Computed values

DFT (r2SCAN) run on a-InGaZnO4 cooled at a rate of 270 × 10¹² K/s, O atom (bonded to 2 In and 2 Zn; to 2 In and 1 Zn without the defect; 2.73 Å from the defect) at an O vacancy holding one H (charge -1; as H on metal; the missing O was bonded to 1 In, 1 Ga and 1 Zn; nearest metals Zn at 1.6 Å, In at 2.0 Å, Ga at 2.5 Å, Zn at 3.1 Å and Zn at 3.5 Å) (remark: not checked against measurements; a learned potential made the glass; it may ionize in a larger cell; metals trap two of the electrons, and in HSE06 such forms are almost never as stable as charge +1; includes a lasting rearrangement of the glass; without the cell's charged background, about 0.2 eV higher per unit of positive charge; with the core hole its sign may differ) finished: initial-state chemical shift of the O 1s binding energy from its mean in the defect-free film = 0.11 eV, change in the atom's initial-state O 1s binding energy on introducing the defect = 0.31 eV